Within rev-vdW-DF2, As$_{4}$O$_{2}$Se$_{3}$S in Cm (remark: doubtful: the cell and its end members may not have kept one structure) is found to have a formation energy referenced to the C2/m phases of As$_{2}$OS$_{2}$ and As$_{2}$OSe$_{2}$ of -0.338 meV atom⁻¹.